crystal; case; functional; remark; result
aqueous Ge-O scission with HF as the etching species (Ge(OH)3-OSiH3 cluster for SiGe oxide); 1 M etchant, 6 more waters treated explicitly, associative channel; ωB97M-V/SMD//B3LYP-D4; this method missed its lab check; "Gibbs energy of activation at 25 °C taken as the largest increase from the reactants or any preceding minimum 36.8 kJ mol⁻¹; log10 of the per-bond transition state theory rate in s⁻¹ at 25 °C in 1 M etchant 6.3; log10 of the bimolecular Eyring rate constant per bond (L mol⁻¹ s⁻¹, 25 °C, dilute limit) 6.3"
a-HfO2 (6.7 OH/nm²); "O atom (in C9H21O3Ti; bonded to C and Ti; accepting an H bond from O; one of 2 alike) of the adsorbed product of the step O-H* + Ti(OiPr)4 → O-Ti(OiPr)3* + iPrOH, adsorbed at an areal density of 0.84/nm²"; HSE06 ΔSCF on r²SCAN+rVV10 geometries; "not checked against measurements; one small patch, and a learned potential made the glass; the product may have lower forms"; O 1s CLS relative to the O bonded to C and Ti in gas-phase titanium(IV) isopropoxide, Ti(OiPr)4 -1.01 eV
Mg_Ti defect at a depth of 1.3 Å in Si-terminated C49-TiSi2(021); cell axes a < c < b, Mg moves off the lattice site on relaxation; r²SCAN+rVV10 on rescaled rev-vdW-DF2 geometries; "the same calculation in rev-vdW-DF2 missed its lab check on pure metals; the real surface would probably be partly covered by its own adatoms"; "substitution energy E_sub (Mg on the Ti site, elemental solid reference states) 1.92 eV; ΔE_seg (this site minus the equivalent site at 4.5 Å depth) -1.10 eV"
the reaction Rh(EtCp)(chd)* → Rh(cyclo[CH2CHCHCHCHCH])(EtCp)* + H* on Rh(111) precovered with 10.2 H per nm²; 1.57 nm² cell, chd: 1,3-cyclohexadiene; harmonic transition-state theory on RPBE//rev-vdW-DF2; "any barrier to entering the layer is left out; may be too fast, as any rise to the separated fragments isn't counted"; log₁₀ of the reaction probability per gas-surface collision at 300 °C, without blocking by the layer -15.5
gaseous tantalum pentafluoride (TaF5); "F atom (bonded to Ta; F-Ta 1.84 Å; one of 3 alike), isolated-molecule calculation"; all-electron r²SCAN ΔSCF on r²SCAN+rVV10 geometries; its lab check passed, but lacked some of these elements; chemical shift ΔEb of the fluorine 1s binding energy relative to fluorine bonded to hydrogen in HF vapour -0.82 eV
α-cristobalite SiO2(101), θ(F) = 4.9 nm⁻²; ligand transfer F* + BI3 → I* + BFI2, which hands I to a top Si atom (originally bonded to 3 O and 1 F), in-plane supercell area: 1.63 nm2; rev-vdW-DF2//r²SCAN+rVV10; r2SCAN+rVV10 missed its lab check on barriers; "ΔE‡ relative to the adsorbed state 1.39 eV; energy of the transition state relative to the isolated reactants 1.06 eV; reverse activation barrier relative to the adsorbed products 1.43 eV; effective barrier including desorption, defined as the largest rise from any state to a later state 1.39 eV"
diamond (C); substitutional Mg impurity (MgC), N↑ − N↓ equivalent to 1 μB at q = -1 and 0 μB at q = -2; DD-r²SCAN; -; "mass-weighted atomic displacement between the relaxed -1 and -2 charge states 0.37 amu^½ Å; maximum displacement of any atom between the q = -1 and q = -2 geometries 0.06 Å"
the reaction SiH4* → SiH3* + H* on Co/Si-terminated CoSi(100) precovered with 3.2 Me-amd per nm²; 1.56 nm² cell, Me-amd: N,N'-dimethylacetamidinate; rev-vdW-DF2; "this method missed its lab check on clean surfaces' barriers; it may split as it lands; the layer has a lower arrangement that the search missed"; Ea from the adsorbed reactant 0.32 eV